Simulation summary

HSE06 on r²SCAN+rVV10 geometries predicts that layered hexagonal ZnO doped with 25 cat% Mn, held flat (stress-free, one quasi-random Zn36Mn12O48 cell) (remark: not checked against measurements; an electronic state is unsure) has an E<sub>VBM</sub> − E<sub>VBM</sub>(wurtzite), aligned at the anions of 0.38 eV and a CBM relative to wurtzite CBM (aligned at the anions) of 0.09 eV.
HSE06 on r²SCAN+rVV10 geometries predicts that rocksalt-structured AlN with 16.7% of its cation sites taken by In and 16.7% by Y (stress-free, one quasi-random Al32In8Y8N48 cell) (remark: not checked against measurements) has an E<sub>VBM</sub> − E<sub>VBM</sub>(wurtzite), aligned at the anions of 0.62 eV and a CBM relative to wurtzite CBM (aligned at the anions) of 0.77 eV.
HSE06 on r²SCAN+rVV10 geometries gives zinc-blende-type BeO alloyed with Mg at a cation fraction of 50% (stress-free, one quasi-random Be24Mg24O48 cell) (remark: not checked against measurements) an E<sub>VBM</sub> − E<sub>VBM</sub>(wurtzite), aligned at the anions of -0.22 eV and a CBM relative to wurtzite CBM (aligned at the anions) of -0.14 eV.
HSE06 on r²SCAN+rVV10 geometries predicts that Al<sub>0.75</sub>Sc<sub>0.25</sub>N, layered hexagonal, buckling suppressed by constraint, cation-site dopants Zn (8.33%) and Ti (8.33%) (stress-free, one quasi-random Al28Sc12Ti4Zn4N48 cell) (remark: not checked against measurements) has an E<sub>VBM</sub> − E<sub>VBM</sub>(wurtzite), aligned at the anions of 0.70 eV and a CBM relative to wurtzite CBM (aligned at the anions) of -0.06 eV.
HSE06 on r²SCAN+rVV10 geometries predicts that zinc blende Al0.67Sc0.33N with C on 2.08% of the anion sites and O on 2.08% of the anion sites (stress-free, one quasi-random Al32Sc16CN46O cell) (remark: not checked against measurements) has an E<sub>VBM</sub> − E<sub>VBM</sub>(wurtzite), aligned at the anions of -0.11 eV and a CBM relative to wurtzite CBM (aligned at the anions) of -0.63 eV.
HSE06 on r²SCAN+rVV10 geometries gives layered hexagonal Zn<sub>0.67</sub>Mg<sub>0.33</sub>O doped with 8.33 cat% Ca, held flat (stress-free, one quasi-random Zn28Mg16Ca4O48 cell) (remark: not checked against measurements) an E<sub>VBM</sub> − E<sub>VBM</sub>(wurtzite), aligned at the anions of 0.34 eV and a CBM relative to wurtzite CBM (aligned at the anions) of 0.12 eV.
HSE06 on r²SCAN+rVV10 geometries predicts that zinc blende GaN co-doped with 12.5% Be and 12.5% Si on the cation sites (stress-free, one quasi-random Ga36Be6Si6N48 cell) (remark: not checked against measurements) has an E<sub>VBM</sub> − E<sub>VBM</sub>(wurtzite), aligned at the anions of -0.37 eV and a CBM relative to wurtzite CBM (aligned at the anions) of -0.12 eV.
HSE06 on r²SCAN+rVV10 geometries gives layered hexagonal (held flat) AlN with Mg on 25% of the cation sites and Hf on 25% of the cation sites, with the dopants filling whole columns along c (stress-free, Al24Mg12Hf12N48 cell) (remark: not checked against measurements) an E<sub>VBM</sub> − E<sub>VBM</sub>(wurtzite), aligned at the anions of 0.77 eV and a CBM relative to wurtzite CBM (aligned at the anions) of -0.18 eV.